Calculated properties

alpha-GaN, Sc_{Ga}–Mn_{Ga} pair, charge 0, spin 2, about Cs symmetry, nucleus: Mn with 4 N at 1.92 to 2.04 Å, part of the defect and with the most spin | HSE (remark: transition-metal guests' couplings missed their lab check; the orbital term is left out, and may be large) | isotropic ⁵⁵Mn hyperfine coupling a: -98.2 MHz | axial ⁵⁵Mn hyperfine coupling b (A∥ = a + 2b): 21.8 MHz